Simulation summary

| compound | system | theory | remark | result |
|---|---|---|---|---|
| reaction Rh(MeCp)(chd)* → Rh(cyclo[CH2CHCHCHCHCH])(MeCp)* + H* on Rh(211) | chd: 1,3-cyclohexadiene | optB88-vdW//rev-vdW-DF2 | the same calculation in rev-vdW-DF2 missed its lab check; DFT didn't follow the whole path | activation barrier from the adsorbed reactant 0.06 eV; energy of the transition state relative to the gas-phase reactant -3.01 eV |
| the reaction CHCHCCHC* → CHCCCHC* + H* on Si-terminated C49-TiSi2(021) (axes a < c < b) | - | RPBE//rev-vdW-DF2 | the saddle has no imaginary mode on a rigid slab | activation barrier from the adsorbed reactant 1.93 eV |
| reaction CoCl* → Co* + Cl* on Si-terminated CoSi2(111) precovered with 16.1 Si per nm² | slab cell with a surface area of 1.12 nm² | rev-vdW-DF2 | this method missed its lab check on clean surfaces' barriers | activation barrier from the adsorbed reactant 0.35 eV; reverse activation barrier from the separately adsorbed products 0.33 eV; energy of the transition state less that on the clean surface, both relative to the gas 0.21 eV |
| elementary step MoOCl$_{4}$* → MoOCl$_{3}$* + Cl* on Cl-covered Mo(110) with 8.0 preadsorbed Cl atoms per nm² | slab cell with a surface area of 1.12 nm² | r2SCAN+rVV10//rev-vdW-DF2 | the same calculation in rev-vdW-DF2 missed its lab check on clean surfaces' barriers; the layer rearranges into a higher form than its reference, and a lower one may exist; an adsorbed state may be short-lived; only an estimate, as no saddle converged | activation barrier from the adsorbed reactant 0.60 eV |
| cleavage of hydrogen from surface-bound HN(CH$_{3}$)$_{2}$, with N(CH$_{3}$)$_{2}$ and H both staying adsorbed, on Al$_{3}$Ti(110) terminated by aluminum | - | RPBE//rev-vdW-DF2 | - | activation barrier from the adsorbed reactant 1.27 eV; energy of the transition state relative to the gas-phase reactant 0.76 eV |
| the reaction BHOC(CF3)(CHC(CF3)(O))* → hfac* + BH* on Ru(0001) | hfac: hexafluoroacetylacetonate | r2SCAN+rVV10//rev-vdW-DF2 | the same calculation in rev-vdW-DF2 missed its lab check | activation barrier from the adsorbed reactant 1.13 eV |
| the reaction IrO(cod)* → Ir(cod)* + O* on Ir(211) | cod: 1,5-cyclooctadiene | RPBE//rev-vdW-DF2 | - | activation barrier from the adsorbed reactant 0.22 eV |
| the reaction MoNI* → MoI* + N* on Mo/N-terminated β-Mo2N(001) | - | optB88-vdW//rev-vdW-DF2 | the same calculation in rev-vdW-DF2 missed its lab check; the barrier may be far too high, as the path may not begin at the reactant's lowest pose | activation barrier from the adsorbed reactant 1.22 eV |
| the reaction CH3NCCH* → CH2NCCH* + H* on Al/Co-terminated CoAl(110) | - | optB88-vdW//rev-vdW-DF2 | the same calculation in rev-vdW-DF2 missed its lab check | activation barrier from the adsorbed reactant 0.77 eV |
| SiCl$_{4}$(a) → SiCl$_{3}$(a) + Cl(a) on the Si-terminated (112) face of the tetragonal polymorph of WSi$_{2}$ | - | RPBE//rev-vdW-DF2 | the saddle is mainly another motion than the bond's breaking; the reactant is unbound in this method, so this means little | activation barrier from the adsorbed reactant 0.76 eV |
| reaction Al(C2H5)2(Cp)* → Al(C2H5)(Cp)* + C2H5* on Al-terminated θ-CuAl2(001) | - | rev-vdW-DF2 | this method missed its lab check | activation barrier from the adsorbed reactant 0.25 eV; energy of the transition state relative to the gas-phase reactant -0.91 eV |
| the reaction Si3H8* → SiH3SiH2* + SiH3* on Si-terminated tetragonal MoSi2(112) precovered with 12.1 O per nm² | 1.24 nm² cell | optB88-vdW//rev-vdW-DF2 | the same calculation in rev-vdW-DF2 missed its lab check on clean surfaces' barriers; the surface itself rearranges; the layer has a lower arrangement that the search missed; may include a further rebuilding of the surface; a lower path, on which other bonds change too, may exist; only an estimate, as no saddle converged | activation barrier from the adsorbed reactant 1.24 eV; reverse activation barrier from the separately adsorbed products 1.01 eV |
| cleavage of chlorine from surface-bound SiCl$_{2}$I, with SiClI and Cl both staying adsorbed, on NbSi$_{2}$(10$\bar{1}$2) terminated by silicon | - | rev-vdW-DF2 | this method missed its lab check | activation barrier from the adsorbed reactant 0.32 eV |
| reaction Si2Cl6* → 2 SiCl3* on Ni/Si-terminated NiSi(111) precovered with 2.6 Si per nm² | slab cell with a surface area of 1.16 nm² | r2SCAN+rVV10//rev-vdW-DF2 | the same calculation in rev-vdW-DF2 missed its lab check on clean surfaces' barriers; only an estimate, as no saddle converged | activation barrier from the adsorbed reactant 1.37 eV; energy of the transition state relative to the gas-phase reactant 0.82 eV |
| HCN* → CN* + H* on Si/Ti-terminated Ti$_{5}$Si$_{3}$(0001) | - | rev-vdW-DF2 | this method missed its lab check; the program warned about an electronic state | activation barrier from the adsorbed reactant 1.80 eV; energy of the transition state relative to the gas-phase reactant -2.40 eV |
| the reaction MoCp2* → Mo(cyclo[CCHCHCHCH])(Cp)* + H* on Si-terminated Mo3Si(110) | - | rev-vdW-DF2 | this method missed its lab check | activation barrier from the adsorbed reactant 0.41 eV |